First-principles data

Formula	Symmetry	Case	Functional	Remark	Result
Sn4PbSeTe4	R3m	-	DFT-PBEsol	doubtful: differences from other cells or methods may come from unequal k-meshes, smearings or other settings	frequency of the lowest Γ-point optical mode (negative values denote imaginary frequencies) 33.42 1/cm
B5N4Sb	I-4	-	DFT-PBEsol	-	frequency of the lowest Γ-point optical mode (negative values denote imaginary frequencies) 296.6 1/cm; ⟨ε_∞⟩ 7.295; isotropic average of the lattice thermal conductivity tensor at room temperature 19.71 W/(m K); phonon thermal conductivity perpendicular to the c-axis at room temperature 18.14 W/(m K); c-axis phonon thermal conductivity κ_ph at room temperature 22.86 W/(m K); orientation-averaged phonon thermal conductivity at room temperature for isotopically pure material 20.36 W/(m K)
Co2PtNi	I4/mmm	-	HISS	-	frequency of the lowest Γ-point optical mode (negative values denote imaginary frequencies) 134.3 1/cm
Sr2HfPtO6	C2/m	-1.5% biaxial strain in the (001) plane	DFT-PBEsol	-	frequency of the lowest Γ-point optical mode (negative values denote imaginary frequencies) 74.76 1/cm; ⟨ε_∞⟩ 5.620; directionally averaged long-wavelength refractive index 2.371
V3Ag2	I4/mmm	-	DFT-HSE06	-	frequency of the lowest Γ-point optical mode (negative values denote imaginary frequencies) 77.48 1/cm
Na2CdSiS3Te	Cm	-	PET-MAD-S 1.6 (machine-learned potential)	-	frequency of the lowest Γ-point optical mode (negative values denote imaginary frequencies) 51.47 1/cm
TlCdPCl6	P312	-	DFT-r2SCAN	-	frequency of the lowest Γ-point optical mode (negative values denote imaginary frequencies) -60.14 1/cm; ⟨ε_∞⟩ 3.779; directionally averaged long-wavelength refractive index 1.944; birefringence (n_e − n_o) -0.068
Cd4Co	I4/m	-	DFT-HSE06	-	frequency of the lowest Γ-point optical mode (negative values denote imaginary frequencies) 59.79 1/cm
Cu2InAlOSe3	P1	-	DFT-PBEsol	-	frequency of the lowest Γ-point optical mode (negative values denote imaginary frequencies) 43.99 1/cm
CdGa4P4Se	R3m	under uniaxial strain of -0.5% in the [0001] direction	DFT-r2SCAN	-	frequency of the lowest Γ-point optical mode (negative values denote imaginary frequencies) 36.90 1/cm; ⟨ε_∞⟩ 9.004; directionally averaged long-wavelength refractive index 3.001
Rh4TiAl5	P4/mmm	-	DFT-PBEsol	-	frequency of the lowest Γ-point optical mode (negative values denote imaginary frequencies) 77.71 1/cm; phonon-induced electrical resistivity parallel to the basal plane at room temperature 15.08 uOhm cm; phonon-limited resistivity along the c axis at room temperature 17.83 uOhm cm; total EPC strength λ 0.193; electron mean free path at room temperature 17.32 nm
Ag3VTe4	P-43m	+2% biaxial strain parallel to (110)	DFT-HSE06	-	frequency of the lowest Γ-point optical mode (negative values denote imaginary frequencies) 34.50 1/cm
FrGe2F5	I4/mmm	-	DFT-r2SCAN	-	frequency of the lowest Γ-point optical mode (negative values denote imaginary frequencies) -338.5 1/cm; ⟨ε_∞⟩ 3.523; directionally averaged long-wavelength refractive index 1.877; birefringence (n_e − n_o) -0.189
MgCu4In	F-43m	-	DFT-HSE06	-	frequency of the lowest Γ-point optical mode (negative values denote imaginary frequencies) 83.84 1/cm
Hg2Cd3S4Se	R3m	+3% (0001) biaxial strain, out-of-plane dimension fixed	PET-OMat-S (machine-learned potential)	-	frequency of the lowest Γ-point optical mode (negative values denote imaginary frequencies) 23.13 1/cm
Ba2BiTaO6	R-3	-2% biaxial strain in the (10-10) plane	DFT-PBEsol	-	frequency of the lowest Γ-point optical mode (negative values denote imaginary frequencies) 77.30 1/cm; ⟨ε_∞⟩ 5.732; directionally averaged long-wavelength refractive index 2.394